First-principles data

| Compound | Symmetry | System | Functional | Remark | Result |
|---|---|---|---|---|---|
| Mo | No. 229 | jump of one solute V atom into a neighboring Mo vacancy, jump vector (0.5, 0.5, 0.5) in fractional coordinates, jump length 2.73 Å | RPBE | not checked against measurements | activation barrier for the jump 1.20 eV |
| hexagonal La2O3 | P-3m1 | Sn on La's site next to a vacancy of La, in the lowest form on its migration path | r2SCAN | a rival form or path lies close; depends on the cell's size; not checked against measurements | relaxation volume in charge state -2 with the Fermi level at the valence band maximum -0.7 Å^3; relaxation volume of the defect with charge -2, electron chemical potential at the CBM -1.3 Å^3 |
| conversion of adsorbed Al(CH3)2Cl and adsorbed TaCl5 into adsorbed Al(CH3)2Cl2 and adsorbed TaCl4 on Al-terminated Al3Ta(110) | - | - | harmonic transition-state theory on rev-vdW-DF2 | this method missed its lab check on barriers; further bonds break past the saddle | log10 of the forward rate constant in s⁻¹ at 200 °C, per site at unit coverages 7.7; log10 of the forward rate constant in s⁻¹ at 300 °C, per site at unit coverages 8.6; log10 of the forward rate constant in s⁻¹ at 400 °C, per site at unit coverages 9.3 |
| the gas-phase reaction SiBr2(CH3)2 → C2H6 + SiBr2 | - | - | ωB97M-V//PBE0-D3(BJ) | not checked against measurements | reaction enthalpy ΔrH at T = 298 K 203.9 kJ/mol |
| 4H-SiC | P63mc | interstitial H next to interstitial O, 4H polytype, charge -1, atom: C with 1 O at 1.41 Å and 3 Si at 1.85 to 1.86 Å, 1.4 Å from the defect | r2SCAN ΔSCF | such values missed their lab check | carbon 1s core-electron binding energy minus its value at the same site in the defect-free lattice 0.63 eV; C 1s core-level shift with respect to the site-averaged pristine bulk value 0.65 eV; initial-state component of the carbon 1s XPS chemical shift, referenced to the same crystallographic site in the defect-free host 0.42 eV; core-hole screening component of the carbon 1s XPS chemical shift vs. the same crystallographic site in the defect-free crystal 0.21 eV |
| amorphous InGaZnO4 (a-InGaZnO4) | - | O atom (bonded to 2 Ga and 1 Zn; 2.91 Å from the defect) at interstitial H (charge -1; as H on metal; nearest metals Ga at 1.6 Å, Ga at 2.6 Å, In at 2.7 Å, Zn at 2.9 Å and Ga at 3.0 Å) | HSE06 on r2SCAN geometries | such values missed their lab check; a learned potential made the glass; usually not the lowest form at this charge | ¹⁷O C_Q 5.36 MHz |
| Au | No. 225 | interstitial H at the intrinsic stacking fault on (111), relative to the most stable bulk site | r2SCAN (VASP) | not checked against measurements | site energy at 1.2 Å from the fault center with 3 Au neighbors -0.033 eV; site energy at 3.0 Å from the fault center with 4 Au neighbors -0.034 eV; site energy at 4.2 Å from the fault center with 4 Au neighbors -0.016 eV; site energy at 12.5 Å from the fault center with 4 Au neighbors 0.001 eV |
| ion-pair process e⁻ + IrF(CO)3 → [IrF(CO)2]⁻ + [CO]⁺ + e⁻ (gas phase) | - | - | PBE0-D3(BJ)//ωB97X-D3(BJ) | not checked against measurements | thermochemical threshold at 0 K 13.61 eV |
| gas-phase electron-impact dissociative ionization RuH2(PF3)2 + e⁻ → H⁺ + RuH(PF3)2 + 2e⁻ | - | - | PBE0-D3(BJ)//ωB97X-D3(BJ) | not checked against measurements | thermochemical threshold at 0 K 16.49 eV |
| the gas-phase reaction SnCl3(OCH2CF3) → SnCl3 + OCH2CF3 | - | - | r2SCAN-D4//PBE0-D3(BJ) | not checked against measurements | bond dissociation energy at 298 K (as an enthalpy) 281.8 kJ/mol |
| tin-oxo resist model compound Sn(CH3)(OH)2-OSn(OH)2CH3 undergoing Sn–O cleavage by H3PO4 in aqueous medium | - | 3 additional explicit waters, etchant concentration 1 mol/L, via initial coordination of the entering group to the metal | PBE0-D3(BJ)/SMD//B3LYP-D4 | this method missed its lab check; includes the metal's uptake of water; the metal may hold too few waters; forms with a further bridge, which can be much lower, were left out | G_rel of the reactant complex (RC) at 25 °C, with the infinitely separated reactants set to zero -26.0 kJ/mol; Gibbs free energy of the first intermediate (bond intact, new non-water ligand on the metal) relative to the separated reactants at 25 °C -22.2 kJ/mol; relative Gibbs energy of TS2 (3 H transfers, 25 °C, separated reactants = 0) -17.3 kJ/mol; Gibbs energy of the 2nd intermediate with respect to the infinitely separated reactants at 25 °C (bond retained, new group other than water coordinated to the metal) -37.1 kJ/mol; free energy of the product complex with respect to the isolated reactants at 25 °C -33.8 kJ/mol |
| reaction ScCp2Cl* + Al(N(CH3)2)2* → ScCp2* + Al(N(CH3)2)2Cl* on Al/Sc-terminated Al3Sc(111) | - | - | r2SCAN+rVV10//rev-vdW-DF2 | the same calculation in rev-vdW-DF2 missed its lab check | energy barrier measured from the isolated adsorbed reactants 0.50 eV |
| aqueous conversion of [MoO(O2)2(OH)]⁻ (roughly pentagonal pyramidal, singlet, ligand bound by 4 O) to [MoO(O2)2(OH)(H2O)]⁻ (pentagonal bipyramidal, singlet, ligand bound by 4 O) | - | balanced by liquid water; ligand, in any protonation state: peroxide | ωB97M-V/SMD//B3LYP-D4 with no outer waters | not checked against measurements | standard Gibbs free energy change at 25 °C 5.7 kJ/mol |
| HfO2 (polar orthorhombic Pca2₁) doped with Mg on 3.12% of the cation sublattice and charge-balanced by vacancies on 1.56% of O sites | - | epitaxially strained to the (111) plane of the polar phase at +2% biaxial strain, in its own lowest-energy orientation, single Hf31MgO63 SQS | r2SCAN | not checked against measurements | short lattice constant of the pseudocubic cell 5.072 Å; intermediate pseudocubic lattice constant 5.098 Å; pseudocubic long-axis length 5.295 Å |
| gas-phase reaction ZnCl(NHiPr) → ZnCl(NH2) + propene | - | - | transition-state theory on r2SCAN-D4//PBE0-D3(BJ) | not checked against measurements | log10 k_uni (s⁻¹) in the high-pressure limit at 200 °C -14.8; log10 k_uni (s⁻¹) in the high-pressure limit at 300 °C -9.9; log10 k_uni (s⁻¹) in the high-pressure limit at 400 °C -6.5 |
| IrCl3(ad) + SiCl3(ad) → IrCl2(ad) + SiCl4(ad) on IrSi(011) (Si termination, b < a < c) | - | - | r2SCAN+rVV10//rev-vdW-DF2 | the same calculation in rev-vdW-DF2 missed its lab check; a bond is so stretched that an adsorbate may be little more than its pieces; the barrier may be far too high, as the path may not begin at the reactant's lowest pose; the path may not begin at the reactant's pose; further bonds break past the saddle | energy barrier measured from the isolated adsorbed reactants 1.74 eV |
| nitrogen-on-oxygen substitutional defect in amorphous indium-gallium-zinc oxide (In:Ga:Zn molar ratio of 3:1:1) | - | at the position of a host O atom formerly bound to In (2.06 Å), In (2.06 Å) and In (2.17 Å) | DD-PBE0 | a learned potential made the glass; not checked against measurements, and a related check on crystals missed; a single hole may be bound too weakly; one site in one model | effective correlation energy U_eff 0.14 eV |
| β-Si3N4 | - | nitrogen vacancy defect adjacent to the hydrogen interstitial (Vac_N–H_i), charge -3, spin 1/2, on the N site with 3 Si at a mean 1.74 Å, about Cs symmetry, nucleus: Si with 4 N at 1.69 to 1.77 Å, 3.41 Å from the atom with the most spin | DD-PBE0 on HSE06 geometries | - | Voronoi atomic spin population ρ 0.014 electrons |
| gas-phase EI fragmentation GaFCl2 + e⁻ → [GaFCl]⁺ + Cl + 2e⁻ | - | - | ωB97M-V//ωB97X-D3(BJ) | not checked against measurements | thermochemical threshold at 0 K 12.73 eV |
| a-InGaZnO (In:Ga:Zn = 2:1:2) | - | O atom (bonded to 1 In, 1 Ga and 2 Zn; 3.55 Å from the defect) at interstitial H (charge -1; as a hydroxyl; nearest metals Ga at 2.5 Å, Ga at 2.6 Å, Zn at 2.7 Å, Zn at 2.7 Å and Zn at 3.0 Å) | r2SCAN | such values missed their lab check; a learned potential made the glass; it may ionize in a larger cell; metals trap two of the electrons, and in HSE06 such forms are almost never as stable as charge +1; includes a lasting rearrangement of the glass; the sign means little, as η is near 1 | ¹⁷O C_Q -2.06 MHz; quadrupolar asymmetry 0.96 |
| surface reaction C2H4_ads → CH2CH_ads + H_ads on Rh(111) with 6.0 × 10¹⁴ cm⁻² of preadsorbed CH3C | - | slab cell with a surface area of 1.01 nm² | rev-vdW-DF2 | this method missed its lab check on clean surfaces' barriers; any barrier to entering the layer is left out | Ea,app (from the gas-phase reactant) -0.32 eV |
| gaseous Co(mmp)2 | - | mmp: 1-methoxy-2-methyl-2-propoxo | ωB97M-V//PBE0-D3(BJ) | a ground state's spin is unsure | ground-state multiplicity 4 |
| pair of neighboring Se vacancies in the same atomic plane of a freestanding GaSe monolayer | - | - | r2SCAN+rVV10 | - | q at EF = E_VBM + Eg/2 0.00 e |
| a-InGaZnO (In:Ga:Zn = 1:1:4) | - | In atom (bonded to 6 O; 3.59 Å from the defect) at an O vacancy holding one H (charge -1; as H on metal; the missing O was bonded to 1 Ga and 2 Zn; nearest metals Zn at 1.6 Å, Zn at 1.7 Å, Zn at 2.1 Å, Zn at 2.2 Å and Zn at 3.3 Å) | HSE06 on r2SCAN geometries | such values missed their lab check, which had only other elements; a learned potential made the glass; it may ionize in a larger cell; metals trap two of the electrons, and in HSE06 such forms are almost never as stable as charge +1; includes a lasting rearrangement of the glass | ¹¹⁵In quadrupolar coupling constant C_Q 220 MHz |
| the gas-phase reaction NbCl5(PH3) → NbCl5 + PH3 | - | - | ωB97M-V//PBE0-D3(BJ) | not checked against measurements | bond dissociation energy at 298 K (as an enthalpy) 54.6 kJ/mol; Gibbs free energy of reaction at 298 K and 1 bar 10 kJ/mol; Gibbs free energy of reaction at 500 K and 1 bar -21 kJ/mol; Gibbs free energy of reaction at 700 K and 1 bar -52 kJ/mol |
| N dopant on the O site at the 180° (010) domain wall in orthorhombic Pca2_1 HfO2 | - | with the tetragonal pattern reversed and the polar layers in register, which is locally Pbca, at +1% biaxial strain across the polar axis, charge -1, defect at (0.25, 0.25, 0.25) of the non-polar parent's cell, 4-fold O site, one defect per 53 Å² of wall | r2SCAN+rVV10 | - | min. N bond length (most stable DW site) 2.11 Å; Bader charge of N at its most stable site at the domain wall -1.73 e; distance from N to its nearest bonded neighbour in the preferred domain 2.09 Å; q_Bader(N) in the preferred domain -1.74 e |
| Rh2Si | No. 62 | antisite rhodium on the silicon sublattice (Rh_Si) | r2SCAN + defect scattering theory | not checked against measurements | direction-averaged residual resistivity per atomic percent in the dilute limit 57.2 μΩ cm per at.%; specific residual resistivity along the a axis (dilute limit) 60.2 μΩ cm per at.%; b-axis residual resistivity per atomic percent in the dilute limit 63.3 μΩ cm per at.%; residual resistivity increase per at.% of defects along [001], dilute limit 48.0 μΩ cm per at.% |
| Ti-site-substituted SrTiO3 in the perovskite structure (1 Hf per 4 f.u.) | - | biaxially strained (110) film, ε = 0%, space group P1, pseudo-cubic frame with a ≤ b | PBEsol on r2SCAN+rVV10 geometries | not checked against measurements; for one orientation of the dopants | site-averaged aa component of the Sr Born effective charge tensor 2.51 e; mean strontium dynamical effective charge along the b axis 2.53 e; mean Z*cc(Sr) 2.58 e; site-averaged aa component of the Hf Born effective charge tensor 6.39 e; mean hafnium dynamical effective charge along the b axis 6.39 e; mean Z*cc(Hf) 6.51 e |
| BN | No. 216 | Si on N's site at the coherent twin boundary on (111), ortho-twin, in the -1 charge state | r2SCAN | not checked against measurements | dopant segregation energy at the site closest to the fault plane, taken from the side of the polar fault with the lower dopant energy, negative values meaning segregation is favored -0.078 eV; minimum segregation energy over sites near the planar fault, for the side of the polar fault on which the defect has the lower energy, negative if bound to the fault -0.109 eV |
| gas-phase conversion of TaCl5 to Ta(NH2NH)Cl4 via protonolysis by N2H4 with release of HCl | - | - | PW6B95-D3(BJ)//ωB97X-D3(BJ) | the same calculation in ωB97M-V missed its lab check on activation energies | ΔHTS (298 K, singlet, step 1 of 2, vs. separated reactants) -7.7 kJ/mol |
| Ru(0001)/a-SiO2/Ru(0001) (+1.1 O/nm²) | - | Ru atom (bonded to 1 O at 2.27 Å and 9 Ru at 2.58 to 2.77 Å; in the electrode's outer plane) in a stack | LAK ΔSCF on r2SCAN geometries | atoms' shifts narrowly missed their lab check; one small model of the interface | Ru 3d binding-energy shift from gaseous RuO4 (Fermi-level reference for the solid, vacuum-level reference for the gas) -15.57 eV; Ru 3d chemical shift from the mean binding energy in the electrode interior -0.35 eV |
| Al(C2H5) adsorbate on γ-phase TiAl(110) with Al termination | - | - | r2SCAN+rVV10//rev-vdW-DF2 | the same calculation in rev-vdW-DF2 missed its lab check; the slab's lower magnetic state isn't used | ΔEf (vs. Al(s), CH4(g), H2(g)) 0.50 eV |